Simulation summary

Compound, Theory, Remark, Result
elementary step cyclo[C(CH₂CH₃)(O)CHCHCHCHCH]* + O* -> cyclo[C(CH₂CH₃)(O)CHCCHCHCH]* + OH* on the Ru(0001) surface, harmonic transition-state theory on RPBE//rev-vdW-DF2, -, "log10(k_f/s⁻¹) at 200 °C, per site at unit coverages -4.4; log10(k_f/s⁻¹) at 300 °C, per site at unit coverages -1.3; log10(k_f/s⁻¹) at 400 °C, per site at unit coverages 0.8; log10 k_b (s⁻¹ per site, unit coverages) at 300 °C 6.6"
"F-transfer step from adsorbed BHF to the Mo(321) surface, BHF* → BH* + F*", harmonic transition-state theory on rev-vdW-DF2, this method missed its lab check on barriers, "log10(k_f/s⁻¹) at 200 °C 9.5; log10(k_f/s⁻¹) at 300 °C 10.1; log10(k_f/s⁻¹) at 400 °C 10.5; log10 k_b (s⁻¹ per site, unit coverages) at 300 °C 2.8"